quartz (SiO2) in P3221, (Mg_Si–Cu_i) defect complex, charge +2, spin 3/2, about C1 symmetry, nucleus: O with 1 Si at 1.68 Å and 1 Mg at 1.93 Å, 3.18 Å from the atom with the most spin | r2SCAN on HSE06 geometries | C_Q(¹⁷O) -12.9 MHz | site spin magnetisation (Voronoi-cell integration) 0.770 electrons
InP in F-43m, ordered alloy with germanium at a site fraction x = 1/8 on the indium sublattice, In7GeP8 (F-43m), uncharged cell, pure shear stress on (111) along [11-2], other stresses zero | r2SCAN | ΔV/V_0 at shear strain γ = 42% -7.9 %
the reaction Al(CH3)3* → Al(CH3)2* + CH3* on Al-terminated Al3Ti(110) precovered with 17.9 Ti per nm², 1.4 nm² cell | harmonic transition-state theory on r2SCAN+rVV10//rev-vdW-DF2 (remark: the same calculation in rev-vdW-DF2 missed its lab check on clean surfaces' barriers; the surface itself rearranges; the program warned about an electronic state; an adsorbed state may be short-lived; it may split as it lands; no saddle was found on the path) | log10(k_1/s⁻¹), forward step, T = 200 °C 12.2 | log10(k_1/s⁻¹), forward step, T = 300 °C 12.4 | log10(k_1/s⁻¹), forward step, T = 400 °C 12.5
*NH2NH → *NHNH + *H over Pt(111) | harmonic transition-state theory on rev-vdW-DF2 (remark: this method missed its lab check on barriers) | log10(k_1/s⁻¹), forward step, T = 200 °C 5.1 | log10(k_1/s⁻¹), forward step, T = 300 °C 6.6 | log10(k_1/s⁻¹), forward step, T = 400 °C 7.6 | common logarithm of the rate constant of the back reaction in s⁻¹ per site, at 300 °C and unit coverages 7.6
monoclinic HfO2, (W_Hf–V_O) defect complex, O site surrounded by 4 Hf atoms averaging 2.20 Å away, m_tot(q = +2) = 2 μB, m_tot(q = +1) = 1 μB, q = +2 not in its ground-state configuration | DD-r2SCAN (remark: the host also self-traps holes; such values missed their lab check) | vertical transition energy for radiative hole capture, initial charge state +1 2.49 eV | E_opt (vertical), hole photoionization to the valence band from charge +2 4.71 eV
rhombohedral YOF in R-3m, Re_Y center | HSE06 (remark: a charge may not be stable; the carriers may be the host's own) | lower limit of the stable charge states -4 e
a-InGaZnO (In:Ga:Zn = 3:1:1), Zn atom (bonded to 4 O; 3.88 Å from the defect) at an O vacancy (charge 0; the missing O was bonded to 2 In and 1 Ga; nearest metals In at 1.6 Å, Ga at 1.7 Å, In at 2.2 Å, In at 3.1 Å and Zn at 3.5 Å) | r2SCAN (remark: not checked against measurements; a learned potential made the glass; with the core hole its sign may differ) | Zn 1s binding energy shift in the initial-state approximation, relative to the Zn mean in the pristine film -0.37 eV | initial-state contribution to the Zn 1s binding energy shift, referenced to the same atom with no defect present -0.05 eV
the intermediate in the aqueous cleavage of the Si-O bond of Si(OH)3-OSiH3 (a cluster model of SiO2) by HF2⁻, 6 further explicit waters, etchant at 1 mol/L, associative path; at this point: adduct | ωB97M-V/SMD//B3LYP-D4 | Si–O(leaving group) Wiberg bond index 0.53 | q_IAO(central Si) 1.90 e | IAO atomic charge on the departing O atom -1.03 e | Wiberg bond order of the new Si–F bond 0.48
H-covered Si(001)-2×1, neutral Ga atom on Si's site, 2.36 nm² cell | HSE06-D3(BJ)//r2SCAN+rVV10 (remark: r2SCAN+rVV10 missed its lab check; a state is metallic, and so sensitive to the k-mesh; its electronic state is in doubt) | segregation energy from the ninth atomic layer to the top atomic layer, with that site's H gone to the gas as ½ H2 (negative if favourable) -0.44 eV
amorphous InGaZnO4 with 6.9 OH groups/nm², surface Ga atom (bonded to 3 O, and to N of the adsorbate; 1.0 Å below the adsorbate-free surface's top heavy atom) beside the adsorbed product of the step O-H* + O-Zr(NMe2)3* → (O)2Zr(NMe2)2* + HNMe2 (earlier: Zr(NMe2)4 binds at O-H and loses NMe2 as HNMe2), coverage = 0.86/nm2 | r2SCAN ΔSCF on r2SCAN+rVV10 geometries (remark: its lab check passed, but had no case like this; one small patch, and a learned potential made the glass; the surface is metastable, as it has a lower form; the product may have lower forms) | Ga 2p3/2 binding energy shift relative to the substrate peak 0.37 eV | initial-state term of ΔE_B(Ga 2p3/2) relative to the substrate line 0.28 eV | final-state relaxation term in BE(Ga 2p3/2) − BE(substrate Ga 2p3/2) 0.09 eV
bare Si(001)-2×1, reaction GeH3C4H9(g) → GeH2C4H9* + H* (dissociative adsorption) at neighbouring atoms of two dimers in one row (bare Si and bare Si), slab area 2.36 nm² per cell | r2SCAN+rVV10 | TS bond length of the new Ge-Si bond 3.13 angstrom | TS bond length of the new H-Si bond 1.67 angstrom | TS bond length of the scissile Ge-H bond 1.78 angstrom
the aqueous cleavage of the Si-H bond of SiH-H on an edge of a ten-atom cage cut from silicon and capped with H, as on a (100) face (a cluster model of silicon) by acid hydrolysis with H3O⁺, 3 further explicit waters, etchant at 1 mol/L, direct path with no adduct | LC-ωPBE-D3(BJ)/SMD//B3LYP-D4 (remark: this method missed its lab check; probably too high, as the hydronium must stay beside the bond) | Gibbs free energy of the reactant complex relative to the separated reactants at 25 °C 31.9 kJ/mol | Gibbs energy of the activated complex minus that of the isolated reactants at 25 °C (Si–O formation and Si–H rupture with 2-fold hydrogen transfer) 131.9 kJ/mol | Gibbs free energy change from the separated reactants to the product complex at 25 °C -7.3 kJ/mol
interstitial H near the a-La2O3/a-SiO2 interface, z = 4.2 Å into a-SiO2 (z = 0 at interface 1), nearest bonded atoms 1 O at q = +1 and 1 Si at q = -1 | TASK (remark: one site in one model; a metastable level in HSE06; its depth differs with its charge; the same calculation in HSE06 missed its lab check) | E_t − E_v (0/-1), a-La2O3 1.72 eV
hydrolytic cleavage of the Si-O linkage of Si(CF3)(OH)2-OSiH3 by H3O⁺(aq) (cluster model, low-k film or silane monolayer), 3 additional explicit H₂O, etchant at 1 mol L⁻¹, associative reaction path | ωB97M-V/SMD//B3LYP-D4 (remark: this method missed its lab check; probably too high, as the hydronium must stay beside the bond) | Gibbs free energy change from the separated reactants to the product complex at 25 °C 57.6 kJ/mol
C in Fd-3m, (O_C–V_C) defect complex, charge +1, spin 1/2, about Cs symmetry, nucleus: O with 3 C at 1.54 Å, part of the defect, 2.75 Å from the atom with the most spin | PBEsol on HSE06 geometries (remark: may be spin-contaminated) | ¹⁷O Fermi contact term 3.98 MHz | anisotropic ¹⁷O hyperfine coupling constant b (A∥ = a + 2b) -0.76 MHz | C_Q(¹⁷O) 12.3 MHz | site spin magnetisation (Voronoi-cell integration) 0.008 electrons
α-GaN, (Ca_Ga–Fe_Ga) defect complex, q = 0, S = 2, approx. Cs point group | DD-PBE0 on HSE06 geometries | total calcium spin population 0.00 electrons | total iron spin population 3.53 electrons | total gallium spin population 0.13 electrons | total nitrogen spin population 0.34 electrons
Ga-Zn-O in the amorphous phase (Ga:Zn at. ratio 2:1), Zn atom (bonded to 3 O; to 4 O without the defect; 2.48 Å from the defect) at an O vacancy with one H 3.0 Å away (charge -1; as H on metal; the missing O was bonded to 2 Ga and 2 Zn; the metals nearest to the vacant site are Ga at 1.1 Å, Ga at 1.7 Å, Zn at 2.5 Å, Ga at 3.2 Å and Zn at 3.4 Å) | r2SCAN (remark: not checked against measurements; a learned potential made the glass; metals trap two of the electrons; includes a lasting rearrangement of the glass; without the cell's charged background, about 0.2 eV higher per unit of positive charge; with the core hole its sign may differ) | Zn 1s binding energy shift in the initial-state approximation, relative to the Zn mean in the pristine film 0.73 eV | initial-state contribution to the Zn 1s binding energy shift, referenced to the same atom with no defect present 0.98 eV
Ca-doped polar orthorhombic (Pca2_1) ZrO2 with Ca on 3.12% of cation sites, compensating vacancies on 1.56% and uncompensated vacancies on 3.12% of the O sites, σ = 0, one Zr31CaO61 SQS supercell, coherent polarization reversal with polar/spacer layer exchange | LDA (remark: not checked against measurements; an electronic state is unsure) | ferroelectric switching energy barrier 34.3 meV per formula unit | ΔE between final and initial polarization states, E_final − E_initial, with dopants kept on their original sites 25.1 meV per formula unit | half the switched polarization along c 53.2 μC cm⁻²
gaseous MgCp(NEt2), name: (cyclopentadienyl)(diethylamido)magnesium | ωB97M-V//ωB97X-D3(BJ) | weight of N-centered 2p orbitals in the vertical-ionization hole orbital 76 % | weight of H-centered 1s orbitals in the vertical-ionization hole orbital 18 % | RMS radius of the orbital vacated by vertical ionization 1.6 angstrom
wet-etch step in which aqueous F⁻ breaks the Y-O bond of the Y2O3 cluster model YF2(H2O)-OY(OH)2(H2O), pathway with the entering group first bound to the metal, at 1 M etchant with 3 more explicit waters | PBE0-D3(BJ)/SMD//B3LYP-D4 (remark: this method missed its lab check; the change with temperature is unreliable; the metal has fewer neighbors than in many solids, so may react far more easily than its film; the metal may hold too few waters; ωB97M-V's barriers on metals are below measured ones; forms with a further bridge, which can be much lower, were left out) | log10 of the Eyring rate constant per bond (s⁻¹) at 80 °C and 1 M etchant 7.6
cubic Y2O3 in Ia-3, Si on Y's site next to a vacancy of O, charge +3, C1 symmetry, local vibrational mode: the 2nd highest of 4 | r2SCAN (remark: its lab check passed, but had no case like this) | ²⁸Si→³⁰Si isotope shift of the harmonic frequency for the defect's Si atom -11.3 cm⁻¹
AlF3, recoiling F atom, α-AlF3 structure, bonded to 2 Al, 176-atom cell at 0 K, kicked along [-0.58 -0.37 0.94 1], 82° from pointing at a bonded neighbour, on a line that passes 0.9 Å from the F atom 2.8 Å ahead, one trajectory after a recoil of 18.8 eV | HSE06 on r2SCAN geometries (remark: not checked against measurements) | trajectory maximum of E_pot − E_pot(perfect crystal) 13.08 eV
argon at the (10-12)[1-210] symmetric tilt grain boundary in hcp ruthenium, solute swapped for a Ru atom 2.9 Å from the plane of the boundary, one per 0.69 nm² of boundary area | r2SCAN (remark: this method missed its lab check) | E_seg vs. substitutional solute in bulk Ru (E_seg < 0: segregation favored) -0.61 eV
ZrO2 glass, reaction Zr-O + H2S → Zr-SH + H-O of one molecule with one Zr-O bond, bond selected as typical, Zr–O distance 2.04 Å, first shell of 6 O for the attacked Zr and 3 Zr for the leaving O, Zr–O–Zr angles involving the bond 106°, 142° | PBE0-D3(BJ) on r2SCAN+rVV10 geometries (remark: a learned potential made the glass; the attacked bond doesn't fully break) | computed supercell bandgap at the Γ point in the transition state 5.34 eV | computed cell bandgap at the Γ point after the reaction 5.08 eV
4H-SiC, (As_Si–Si_C) defect complex, 4H polytype, charge -1, on the C site with 4 Si at 1.88 to 1.90 Å and the Si site with 4 C at 1.88 to 1.89 Å, atom: As with 3 C at 2.06 to 2.07 Å and 1 Si at 2.23 Å, part of the defect | r2SCAN ΔSCF (remark: such values missed their lab check) | As 3d core-level binding energy shift relative to substitutional As on the Si site in charge state +1 -2.85 eV | initial-state As 3d binding-energy shift with respect to the As_Si defect with charge +1 -2.51 eV | final-state contribution to the As 3d core-level shift relative to As on the Si site in charge state +1 -0.34 eV
a-InGaZnO (In:Ga:Zn = 1:3:6), O atom (bonded to 1 Ga and 3 Zn; 2.86 Å from the defect) at an O vacancy holding one H (charge +1; as H on metal; the missing O was bonded to 2 Ga and 1 Zn; nearest metals Ga at 1.8 Å, Ga at 1.8 Å, Zn at 2.6 Å, Zn at 3.2 Å and Ga at 3.4 Å) | r2SCAN (remark: not checked against measurements; a learned potential made the glass; without the cell's charged background, about 0.2 eV higher per unit of positive charge; with the core hole its sign may differ) | O 1s binding energy shift in the initial-state approximation, relative to the O mean in the pristine film 0.57 eV | initial-state contribution to the O 1s binding energy shift, referenced to the same atom with no defect present 0.18 eV
Mo2C in Pbcn, gold impurity atoms dissolved, chemical potentials bounded by the elemental phases or spontaneous vacancy formation, competing compounds not considered | r2SCAN (remark: not checked against measurements) | activation energy for interstitial diffusion at equilibrium under Mo-rich conditions, referenced to the most stable site 4.67 eV | activation energy for interstitial diffusion at equilibrium under C-rich conditions, referenced to the most stable site 4.93 eV
MoP in P-6m2, freestanding 1.11-nm-thick (0001)-oriented thin film, 7 atomic planes, Mo termination on each side, ordered Cl adsorption on the top surface at 5.5 atoms nm⁻², [11-20] transport at 300 K | PBEsol + non-self-consistent spin-orbit coupling on rescaled r2SCAN geometries (remark: not checked against measurements; the adsorbed atoms are so close that they probably repel and overlap) | ballistic conductance per unit width 8.23 G₀/nm | Sharvin conductance per unit area 0.577 ×10¹⁵ S/m² | conductance per unit cross section relative to bulk in the ballistic limit 0.919 | σ/σ_bulk (same constant τ) 0.386 | ballistic conductance relative to the clean film along the same crystal direction 0.856
a-InGaZnO (In:Ga:Zn = 1:2:1), O atom (bonded to 2 Ga and 1 Zn; 2.81 Å from the defect) at interstitial H (charge +1; as a hydroxyl; nearest metals Ga at 2.3 Å, In at 2.6 Å, Ga at 2.8 Å, Ga at 2.8 Å and Ga at 2.9 Å) | LAK on r2SCAN geometries (remark: such values missed their lab check; a learned potential made the glass) | electric quadrupole coupling constant C_Q of the O-17 nucleus 4.48 MHz
Zn-site-doped ZnO (P63mc, [As]/([As]+[Zn]) = 6.25%, N_As = 2.6×10²¹ cm⁻³), supercell with periodic neutral dopants, lattice constants from r2SCAN for the undoped host, m site, no spin-orbit | LAK on r2SCAN geometries (remark: not checked against measurements; the Fermi level is uncertain) | Fermi level position with respect to the conduction band edge (E_F − E_c) 1.213 eV
amorphous In-Ga oxide (In:Ga = 1:5), Ga atom (bonded to 4 O at 1.82 to 1.89 Å) (the highest in coupling of 5 such), defect-free, quenched sample 6 | r2SCAN with semicore states (remark: such values missed their lab check; a learned potential made the glass) | NQCC C_Q for Ga-71 12.2 MHz
a 5-atom Zn cluster on Al(111), unreacted with the surface | r2SCAN+rVV10 (remark: this method missed its lab check; a larger cell may hold a lower, longer shape) | E(heaped or upright) − E(flat-lying) 0.40 eV